Crystal, Space group, Theory, Result
monoclinic Ce4Tm11S22, C2/m, r²SCAN, average Bader volume of Ce 19.9 Å³; average Bader volume of Tm 14.5 Å³; average Bader volume of S 28.2 Å³
Ca2InRuO6, C2/m, r²SCAN, average Bader volume of Ca 12.0 Å³; average Bader volume of In 11.1 Å³; average Bader volume of Ru 9.7 Å³; average Bader volume of O 13.0 Å³